Computed values

Task: estimate the LAK on r2SCAN geometries result for an O atom (neighbours Ga at 1.87 Å (which has 4 O), Zn at 1.98 Å (4 O), In at 2.14 Å (5 O), Ga at 2.20 Å (5 O); 2.88 Å from the defect) at an O vacancy with one H 2.5 Å away (charge 0; as H on metal; the missing O was bonded to 3 In; the metals nearest to the vacant site are In at 2.1 Å, In at 2.1 Å, In at 2.2 Å, Zn at 2.9 Å and Ga at 3.5 Å) in a-InGaZnO4 model prepared by cooling at 3 K/ps (remark: a learned potential made the glass; it may ionize in a larger cell; this form is never the stable one in HSE06).
Answer: net s spin on the atom (in its PAW sphere) 0.004 electrons and net p spin on the atom (in its PAW sphere) 0.030 electrons